Calculated properties

pyrochlore Rh₂Y₂O₇
functional: r2SCAN
reflectance (λ = 450 nm): 26 %
reflectance (λ = 550 nm): 21 %
reflectance (λ = 633 nm): 17 %
reflectance (λ = 650 nm): 16 %

IrY [Pnma, orthorhombic]
functional: r2SCAN
reflectance (λ = 450 nm): 57 %
reflectance (λ = 550 nm): 56 %
reflectance (λ = 633 nm): 58 %
reflectance (λ = 650 nm): 58 %